Computed values

Crystal; Space group; Theory; Colour CIELAB (L*); Colour CIELAB (a*); Colour CIELAB (b*); Colour CIELAB (C*)
Pt4GaBi5; #12; DFT-r2SCAN; 82; -1; 3; 4
YAuGa3; #107; DFT-r2SCAN; 83; 0.00; 4; 4
Ni3Si2; #62; DFT-r2SCAN; 78; 0.00; 14; 14
V3Se4; #12; DFT-r2SCAN; 65; 1; -1; 1
Y6Sn2TeSe3; C2/m; r2SCAN+rVV10; 67; -1; 1; 2
Cr2ZrSbO8; #65; r2SCAN+U; 43; -1; -6; 6
Fe2NiCu; #99; DFT-r2SCAN; 82; 1; 6; 6
V6FeGa; #200; DFT-r2SCAN; 84; 0.00; 5; 5
CaPdPtGa2; #129; DFT-r2SCAN; 85; -2; 8; 8
Zr2PdZn; P4/mmm; DFT-r2SCAN; 77; 1; 9; 9
Zr6Co2Ru; #71; DFT-r2SCAN; 81; -1; 1; 1
Fe2NiIr; #47; DFT-r2SCAN; 85; -1; 1; 1
V4Cr3Al; #123; DFT-r2SCAN; 79; -1; -4; 4
Sr4Mg3Ag2; #12; DFT-r2SCAN; 87; -1; 6; 6
Fe2RhPd3; #65; DFT-r2SCAN; 85; 0.00; 1; 1
Mg2Hg; #62; DFT-r2SCAN; 91; 1; -2; 2